First-principles data

a-In–Ga–Zn–O with cation ratio In:Ga:Zn = 1:1:2, Zn atom (bonded to 4 O; 3.28 Å from the defect) at an O vacancy holding one H (charge +1; as H on metal; the missing O was bonded to 1 Ga and 3 Zn; nearest metals Zn at 1.8 Å, Zn at 1.8 Å, Zn at 2.2 Å, Ga at 2.7 Å and Zn at 3.3 Å); r²SCAN (remark: such values missed their lab check; a learned potential made the glass); quadrupole coupling C_Q of ⁶⁷Zn -22.2 MHz; field-gradient asymmetry η 0.54
bare Al(111), surface Al atom (bonded to 8 Al, and to Pt of the adsorbate; level with the adsorbate-free surface's top heavy atom) beside reacted Pt(MeCp)Me3 (split into C3H9Pt (on Al) and C6H7 (on Al)), coverage 0.91 per nm²; r2SCAN on r2SCAN+rVV10 geometries (remark: other products may be lower); Bader charge of Al (ground state) 0.55 e; Bader charge of Al (with the core hole, counting its charge) -0.88 e
Si<sub>2</sub>N<sub>2</sub>O (disilicon dinitride oxide) (Cmc2<sub>1</sub>, #36), Fe<sub>Si</sub> defect, net spin 3 μB at charge +1 and 4 μB at charge 0; DD-r2SCAN (remark: the spin is unsure); transition level above valence band (+1/0) 1.05 eV; transition level below conduction band (+1/0) 6.99 eV
zinc-blende indium phosphide, W<sub>In</sub> defect, neutral, 1 unpaired electron, 1e20 defects/cm³; r2SCAN + T-matrix and Boltzmann transport (remark: this method missed its lab check; leaves out scattering by the defect's spin or reorientation; sensitive to a small gap between the defect's levels); lattice thermal conductivity at 300 K (with only the defect's mass change) 33.6 W/(m K); lattice thermal conductivity at 300 K (with only the defect's force-constant change) 31.2 W/(m K)
amorphous indium zinc oxide with an atomic In:Zn ratio of 1:1, Zn atom (bonded to 4 O; 3.37 Å from the defect) at interstitial H (charge -1; as a hydroxyl; nearest metals Zn at 2.4 Å, Zn at 2.5 Å, Zn at 2.6 Å, Zn at 2.8 Å and In at 3.3 Å); LAK on r2SCAN geometries (remark: such values missed their lab check; a learned potential made the glass; it may ionize in a larger cell; metals trap two of the electrons, and in HSE06 such forms are almost never as stable as charge +1); quadrupole coupling C_Q of ⁶⁷Zn 19.6 MHz
free-standing (001) slab of polar orthorhombic (Pca21) Hf<sub>0.5</sub>Zr<sub>0.5</sub>O<sub>2</sub> with 6 cation layers, polar axis c, Hf and Zr in alternate planes, 1×2 cell, with 2 × (OH⁻ added on the positive face and H⁺ added on the negative face), doped with 1 Ca for Hf and 1 O vacancy per 53 Å² cell, dopants in the middle layers; r2SCAN on r2SCAN+rVV10 geometries (remark: not checked against measurements; includes a rearrangement of a face); solution energy (taking up rock-salt CaO and giving off monoclinic HfO2) -0.030 eV per Ca
hexagonal gallium nitride, Li<sub>i</sub>–B<sub>Ga</sub> pair, charge +1, Cs symmetry, local vibrational mode: the highest of 9; r²SCAN; harmonic wavenumber 864 cm-1; harmonic wavenumber (⁶Li in place of ⁷Li at the defect's Li) 867 cm-1; harmonic wavenumber (¹⁰B in place of ¹¹B at the defect's B) 892 cm-1; harmonic wavenumber (¹⁵N in place of ¹⁴N at an N 1.58 Å from the defect's B) 860 cm-1
zinc-blende gallium arsenide (F-43m, #216), Ir<sub>Ga</sub> defect, charge +1, spin 1/2, about C3v symmetry, nucleus: As with 4 Ga at 2.45 to 2.46 Å, 6.14 Å from the atom with the most spin, mean of 3 alike; DD-PBE0 on HSE06 geometries (remark: sensitive to the k-mesh); quadrupole coupling eQVzz/h of ⁷⁵As 14.2 MHz; net spin on the atom (in its Voronoi cell) 0.016 electrons